Computed values

Formula, Symmetry, System, Functional, Remark, Enthalpy of formation [eV atom⁻¹], lab value
β-quartz SiO2, -, -, PBEsol+D3, doubtful: it includes the strain energy of another functional's geometry, -2.73, "SiO2 (low quartz, P3121): formation enthalpy = -910.86 kJ/mol (298.15 K, fluorine combustion calorimetry)"
hexagonal Y3TiO6, P-62m, -, MACE-MPA-0 (machine-learned potential), -, -3.41, -
monoclinic ScAl7N8, Cm, -, MACE-MPA-0 (machine-learned potential), -, -1.46, -
rhombohedral CsRbH2, R-3m, -, RPBE, -, -0.11, -
trigonal In2GaAsSb2, P3m1, -, DFT-PBE, -, -0.15, -
trigonal Hf3TiAl2C2, P-3m1, "P-3m1 configuration, 0% heteroatomic pairs", DFT-r2SCAN, -, -0.80, -
monoclinic SnSiO4, P2, -, vdW-DF-cx, doubtful: it includes the strain energy of another functional's geometry, -1.86, -
rhombohedral Mo2S3Se, R3m, -, DFT (LDA), doubtful: it includes the strain energy of another functional's geometry, -1.06, -